Calculated properties

chalcopyrite CdSiSb2 (start: r²SCAN, carriers: holes) was studied in G₀W₀@r²SCAN, with spin-orbit coupling where it matters, at 300 K, where its hole DOS effective mass (G0W0) equals 0.22 m_0. Within G₀W₀@r²SCAN, with spin-orbit coupling where it matters, at 300 K, MgAl2S4 (space group Fd-3m) is found to have a hole DOS effective mass (G0W0) of 7.21 m_0. Within G₀W₀@r²SCAN, with spin-orbit coupling where it matters, at 300 K, Ra2ZrO4 (space group I4/mmm) is found to have a hole DOS effective mass (G0W0) of 4.38 m_0. Ca2SnTeO7 (space group Imma) (start: r²SCAN, carriers: holes) was studied in G₀W₀@r²SCAN, with spin-orbit coupling where it matters, at 300 K, where its hole DOS effective mass (G0W0) equals 3.73 m_0. Within G₀W₀@r²SCAN, with spin-orbit coupling where it matters, at 300 K, Be2Si2C3 (space group P4_2/nmc) is found to have a hole DOS effective mass (G0W0) of 3.62 m_0. Within G₀W₀@r²SCAN, with spin-orbit coupling where it matters, at 300 K, ZnAlSbTe (space group R3m) is found to have a hole DOS effective mass (G0W0) of 0.39 m_0. GeO2 (space group Pbcn) (start: r²SCAN, carriers: holes) was studied in G₀W₀@r²SCAN, with spin-orbit coupling where it matters, at 300 K, where its hole DOS effective mass (G0W0) equals 4.96 m_0. Within G₀W₀@r²SCAN, with spin-orbit coupling where it matters, at 300 K, Ca2Ta2O7 (space group Imma) (start: r²SCAN, carriers: holes) is found to have a hole DOS effective mass (G0W0) of 4.75 m_0. ZnAlBiTe (space group R3m) (start: r²SCAN, carriers: holes) was studied in G₀W₀@r²SCAN, with spin-orbit coupling where it matters, at 300 K, where its hole DOS effective mass (G0W0) equals 0.20 m_0. Within G₀W₀@r²SCAN, with spin-orbit coupling where it matters, at 300 K, AgScS2 (space group R-3m) is found to have a hole DOS effective mass (G0W0) of 1.05 m_0. Within G₀W₀@r²SCAN, with spin-orbit coupling where it matters, at 300 K, AlGeO3 (space group P21/c) is found to have a hole DOS effective mass (G0W0) of 6.79 m_0. B2AsP (space group P-4m2) was studied in G₀W₀@r²SCAN, with spin-orbit coupling where it matters, at 300 K, where its hole DOS effective mass (G0W0) equals 0.41 m_0. Within G₀W₀@r²SCAN, with spin-orbit coupling where it matters, at 300 K, BiMgCdAlTe2 (space group R3m) is found to have a hole DOS effective mass (G0W0) of 0.47 m_0. SiC (space group Pbca) was studied in G₀W₀@r²SCAN, with spin-orbit coupling where it matters, at 300 K, where its hole DOS effective mass (G0W0) equals 0.89 m_0. Within G₀W₀@r²SCAN, with spin-orbit coupling where it matters, at 300 K, SrIn2AsP (space group P-3m1) is found to have a hole DOS effective mass (G0W0) of 0.26 m_0. Within G₀W₀@r²SCAN, with spin-orbit coupling where it matters, at 300 K, RhSCl (space group P6_3mc) (start: r²SCAN, carriers: holes) is found to have a hole DOS effective mass (G0W0) of 3.97 m_0.